Computed values

GGA-PBEsol run on hydroxylated α-Al2O3(0001), with 15.3 bridging OH per nm², band of the Si-O stretch of O bonded to two Al and Si (one mode per cell) at the reacting site after the step O-H* + SiPh(OMe)3 → O-SiPh(OMe)2* + MeOH, 1.4 nm² cell (remark: not checked against measurements; the product may have lower forms; rough, from few k-points) finished: in-plane infrared intensity Ix + Iy per cell = 6.1 km/mol